Computed values

1. Zn₁₀S₆Te₃Se (P1): DFT (PBE) (remark: doubtful: it includes the strain energy of another functional's geometry) mixing energy relative to Zn₅S₃Se₂ and Zn₅S₃Te₂ in the C2 structure 3.492 meV atom⁻¹